DFT results

Task: estimate the PBEsol result for a supported Sb_2 cluster on bare RuAl(110) (lowest-energy structure found, unreacted with the surface) (remark: the same calculation in r2SCAN+rVV10 missed its lab check).
Answer: binding energy per atom against isolated adatoms (positive if bound) 0.04 eV, energy to detach one atom as an isolated adatom 0.09 eV and binding energy per atom against free atoms (positive if bound) 4.65 eV

Task: estimate the rev-vdW-DF2 result for In_4 on single-layer MoTe2 (lowest-energy structure found, unreacted with the surface) (remark: the same calculation in r2SCAN+rVV10 missed its lab check).
Answer: binding energy per atom against isolated adatoms (positive if bound) 0.52 eV, energy to detach one atom as an isolated adatom 1.13 eV, binding energy per atom against free atoms (positive if bound) 1.70 eV and energy to split into adsorbed clusters of 2 and 2 atoms 1.39 eV

Task: estimate the rev-vdW-DF2 result for a 6-atom Sb cluster on bare β-Si3N4(0001) (lowest form found, unreacted with the surface) (remark: the same calculation in r2SCAN+rVV10 missed its lab check; a larger cell may hold a lower, longer shape; the surface is metastable, as it has a lower form; the flat form isn't level).
Answer: binding energy per atom against isolated adatoms (positive if bound) 0.62 eV, energy to detach one atom as an isolated adatom 0.50 eV, binding energy per atom against free atoms (positive if bound) 3.75 eV and energy to split into adsorbed clusters of 4 and 2 atoms -1.41 eV

Task: estimate the r2SCAN+rVV10 result for Fe_3 on TiN(111):NH, with NH in all sites of the next N layer (lowest-energy structure found, unreacted with the surface) (remark: this method missed its lab check; rests on an intact structure that is metastable against reacting with the surface; an idealized termination).
Answer: binding energy per atom against isolated adatoms (positive if bound) 0.16 eV, energy to detach one atom as an isolated adatom 0.47 eV, energy per atom relative to the bulk metal 1.85 eV and binding energy per atom against free atoms (positive if bound) 3.03 eV

Q: What does r2SCAN+rVV10 give for a 3-atom palladium cluster supported on the bare (10-10) surface of wurtzite ZnO (lowest-energy structure found, unreacted with the surface) (remark: this method missed its lab check)?
A: The binding energy per atom against isolated adatoms (positive if bound) is 0.66 eV, the energy to detach one atom as an isolated adatom is 1.30 eV and the binding energy per atom against free atoms (positive if bound) is 2.89 eV.

Task: estimate the PBEsol result for a 3-atom Pd cluster on 4H-SiC(0001), with one H on each top Si atom (lowest form found, including any reaction with the surface) (remark: the same calculation in r2SCAN+rVV10 missed its lab check; it reacts with the surface, and a lower structure may well be missing).
Answer: binding energy per atom against isolated adatoms (positive if bound) 0.60 eV, energy per atom relative to the bulk metal 0.80 eV and binding energy per atom against free atoms (positive if bound) 3.64 eV

Q: What does HSE06+D3(BJ)//r2SCAN+rVV10 give for adsorbed Ni cluster of size n = 2 on Si(111) whose top Si atoms each carry one H (lowest energy found, reactions with the surface allowed) (remark: the same calculation in r2SCAN+rVV10 missed its lab check; an atom lies within the surface; the lowest form lies wholly beneath the top layer; includes the cost of raising sunken adatoms to the surface; it reacts with the surface, and a lower structure may well be missing)?
A: The binding energy per atom against isolated adatoms (positive if bound) is -0.02 eV.

Task: estimate the PBEsol result for a supported Al_4 cluster on bare RuO2(110) (lowest-energy structure found, unreacted with the surface) (remark: the same calculation in r2SCAN+rVV10 missed its lab check; a larger cell may hold a lower, longer shape; rests on an intact structure that is metastable against reacting with the surface; the slab's magnetism may be an artefact).
Answer: binding energy per atom against isolated adatoms (positive if bound) 0.27 eV, energy to detach one atom as an isolated adatom 0.38 eV, energy per atom relative to the bulk metal -1.02 eV, binding energy per atom against free atoms (positive if bound) 4.83 eV and energy to split into adsorbed clusters of 2 and 2 atoms -1.11 eV

Q: What does rev-vdW-DF2 give for zinc cluster containing 6 atoms on alpha-cristobalite SiO2(101), single silanol density 4.9 per nm² (lowest-energy structure found, unreacted with the surface) (remark: the same calculation in r2SCAN+rVV10 missed its lab check)?
A: The binding energy per atom against isolated adatoms (positive if bound) is 0.14 eV, the energy per atom relative to the bulk metal is 0.84 eV, the binding energy per atom against free atoms (positive if bound) is 0.26 eV, the energy to split into adsorbed clusters of 4 and 2 atoms is 0.28 eV and the energy to split into adsorbed clusters of 3 and 3 atoms is 0.53 eV.

Task: estimate the r2SCAN+rVV10 result for a 6-atom Mg cluster on bare monoclinic HfO2(-111) (lowest form found, unreacted with the surface) (remark: this method missed its lab check; a larger cell may hold a lower, longer shape; rests on an intact structure that is metastable against reacting with the surface).
Answer: binding energy per atom against isolated adatoms (positive if bound) 0.31 eV and energy to detach one atom as an isolated adatom 0.38 eV

Q: What does PBEsol give for a 3-atom Cu cluster on bare C54-TiSi2(001) (lowest form found, including any reaction with the surface) (remark: the same calculation in r2SCAN+rVV10 missed its lab check; may include a change of the surface itself; it reacts with the surface, and a lower structure may well be missing; the thin slab distorts; the surface is metastable, as it has a lower form)?
A: The binding energy per atom against isolated adatoms (positive if bound) is 0.17 eV, the energy per atom relative to the bulk metal is -0.37 eV and the binding energy per atom against free atoms (positive if bound) is 4.45 eV.

Q: What does PBEsol give for a 3-atom Fe cluster on bare GaN(10-10) (lowest form found, unreacted with the surface) (remark: the same calculation in r2SCAN+rVV10 missed its lab check; the intact adatom is only metastable; a cluster changed between flat and heaped in this method)?
A: The binding energy per atom against isolated adatoms (positive if bound) is 1.06 eV and the energy to detach one atom as an isolated adatom is 1.44 eV.

Q: What does r2SCAN+rVV10 give for a 2-atom Co cluster on clean cubic bixbyite (Ia-3) In2O3(111) (lowest energy found, reactions with the surface allowed) (remark: this method missed its lab check; it reacts with the surface, and a lower structure may well be missing)?
A: The binding energy per atom against isolated adatoms (positive if bound) is 0.09 eV and the binding energy per atom against free atoms (positive if bound) is 3.51 eV.

Task: estimate the r2SCAN+rVV10 result for Pt_2 on single-layer MoSe2 (lowest-energy structure found, unreacted with the surface) (remark: this method missed its lab check; the flat form isn't level).
Answer: binding energy per atom against isolated adatoms (positive if bound) 0.12 eV, energy to detach one atom as an isolated adatom 0.24 eV, energy per atom relative to the bulk metal 3.02 eV and binding energy per atom against free atoms (positive if bound) 3.09 eV

Q: What does PBEsol give for a 3-atom Sb cluster on Ag(111) (lowest form found, unreacted with the surface) (remark: the same calculation in r2SCAN+rVV10 missed its lab check)?
A: The binding energy per atom against isolated adatoms (positive if bound) is 0.44 eV, the energy to detach one atom as an isolated adatom is 0.85 eV and the binding energy per atom against free atoms (positive if bound) is 3.43 eV.

Q: What does PBEsol give for a 3-atom Mg cluster on Rh(111) (lowest form found, unreacted with the surface) (remark: the same calculation in r2SCAN+rVV10 missed its lab check)?
A: The binding energy per atom against isolated adatoms (positive if bound) is -0.05 eV, the energy to detach one atom as an isolated adatom is -0.04 eV, the energy per atom relative to the bulk metal is -0.97 eV and the binding energy per atom against free atoms (positive if bound) is 2.69 eV.

Q: What does PBEsol give for a supported In_3 cluster on bare TaC(100) (lowest-energy structure found, unreacted with the surface) (remark: the same calculation in r2SCAN+rVV10 missed its lab check)?
A: The binding energy per atom against isolated adatoms (positive if bound) is 0.29 eV, the energy to detach one atom as an isolated adatom is 0.34 eV and the binding energy per atom against free atoms (positive if bound) is 2.77 eV.

Q: What does r2SCAN+rVV10 give for Mg ad-cluster of 4 atoms on Cu(100) (lowest-energy structure found, unreacted with the surface) (remark: this method missed its lab check)?
A: The binding energy per atom against isolated adatoms (positive if bound) is 0.09 eV, the energy per atom relative to the bulk metal is -0.32 eV, the binding energy per atom against free atoms (positive if bound) is 2.13 eV and the energy to split into adsorbed clusters of 2 and 2 atoms is 0.09 eV.

Task: estimate the PBEsol result for a supported Bi_5 cluster on bare MgO(100) (lowest-energy structure found, unreacted with the surface) (remark: the same calculation in r2SCAN+rVV10 missed its lab check).
Answer: binding energy per atom against isolated adatoms (positive if bound) 1.82 eV, energy to detach one atom as an isolated adatom 1.23 eV, binding energy per atom against free atoms (positive if bound) 2.36 eV and energy to split into adsorbed clusters of 3 and 2 atoms 1.89 eV

Q: What does r2SCAN+rVV10 give for a supported Sb_2 cluster on bare TiC(100) (lowest-energy structure found, unreacted with the surface) (remark: this method missed its lab check)?
A: The binding energy per atom against isolated adatoms (positive if bound) is 0.55 eV, the energy to detach one atom as an isolated adatom is 1.11 eV and the binding energy per atom against free atoms (positive if bound) is 3.26 eV.

Task: estimate the HSE06+D3(BJ)//r2SCAN+rVV10 result for the Mg_4 cluster on a 1T-HfS2 monolayer (lowest-energy structure found, unreacted with the surface) (remark: the same calculation in r2SCAN+rVV10 missed its lab check; the program warned about an electronic state).
Answer: binding energy per atom against isolated adatoms (positive if bound) 0.04 eV

Task: estimate the PBEsol result for a 2-atom Pd cluster on Ir(111) (lowest form found, unreacted with the surface) (remark: the same calculation in r2SCAN+rVV10 missed its lab check).
Answer: binding energy per atom against isolated adatoms (positive if bound) 0.10 eV, energy to detach one atom as an isolated adatom 0.21 eV, energy per atom relative to the bulk metal 0.37 eV and binding energy per atom against free atoms (positive if bound) 4.07 eV

Task: estimate the r2SCAN+rVV10 result for a 5-atom Fe cluster on bare CoSi2(111), ending in a Si-Co-Si trilayer (lowest form found, unreacted with the surface) (remark: this method missed its lab check; the flat form isn't level).
Answer: binding energy per atom against isolated adatoms (positive if bound) -0.87 eV, energy to detach one atom as an isolated adatom -1.67 eV, energy per atom relative to the bulk metal 0.20 eV, binding energy per atom against free atoms (positive if bound) 4.69 eV and energy to split into adsorbed clusters of 3 and 2 atoms -0.55 eV

Task: estimate the r2SCAN+rVV10 result for Mn_5 on Ru(0001) with every fcc hollow filled by H (lowest-energy structure found, unreacted with the surface) (remark: this method missed its lab check; a larger cell may hold a lower, longer shape; rests on an intact structure that is metastable against reacting with the surface).
Answer: binding energy per atom against isolated adatoms (positive if bound) 0.39 eV, energy to detach one atom as an isolated adatom 0.52 eV, binding energy per atom against free atoms (positive if bound) 3.01 eV and energy to split into adsorbed clusters of 3 and 2 atoms 0.78 eV